[r²SCAN] interstitial H in loosely packed, low-density amorphous InGaZnO4 (4.75 g/cm³), structure 4, 168 atoms per cell, EF = EC, μ = ½E(H2) (remark: a learned potential made the glass; the activation energy is too high, to judge by measurements): combined formation (lowest) and long-range migration energy, E_f + Eb, in the +1 charge state = 0.07 eV
[HSE06] H interstitial in amorphous In-Hf-O (In:Hf = 5:1), structure 4, 155 atoms per cell, EF = EC, μ = ½E(H2) (remark: a learned potential made the glass; the activation energy is too high, to judge by measurements on In-Ga-Zn oxides): combined formation (lowest) and long-range migration energy, E_f + Eb, in the +1 charge state = 0.19 eV